* CdS(110) (F-43m) covered by BaZrO3(110) (Pm-3m): r2SCAN+rVV10 work of separation W_sep 1.16 J m⁻², closest atomic contact across the interface 2.39 Å, interfacial dipole -0.830 eV
* BiVO4(010) (Pbcn) covered by NaF(100) (Fm-3m): r2SCAN+rVV10 work of separation W_sep 0.344 J m⁻², closest atomic contact across the interface 2.35 Å, interfacial dipole -1.47 eV
* BeSe(110) (F-43m) covered by GdAlO3(100) (Pnma): r2SCAN+rVV10 work of separation W_sep 1.83 J m⁻², closest atomic contact across the interface 1.59 Å, interfacial dipole -1.69 eV
* Y2O3(110) (Ia-3) covered by AgCl(110) (Fm-3m): r2SCAN+rVV10 work of separation W_sep 1.31 J m⁻², closest atomic contact across the interface 2.18 Å, interfacial dipole 2.47 eV
* ZnF2(110) (P42/mnm) covered by La2O2Te(101) (I4/mmm): r2SCAN+rVV10 work of separation W_sep 0.571 J m⁻², closest atomic contact across the interface 2.53 Å, interfacial dipole -1.25 eV
* Fm-3m LaBi(100) on Fm-3m Li2Te(110): r2SCAN+rVV10 (remark: this method failed a lab check: work of separation) work of separation W_sep 0.433 J m⁻²
* Im-3m W(111) on P-3m1 La2O3(0001): r2SCAN+rVV10 (remark: this method failed a lab check: work of separation) work of separation W_sep 1.91 J m⁻²
* CdCN2(11-20) (R-3m) covered by ZnO(11-20) (P63mc): r2SCAN+rVV10 work of separation W_sep 0.857 J m⁻², closest atomic contact across the interface 2.04 Å, interfacial dipole 1.52 eV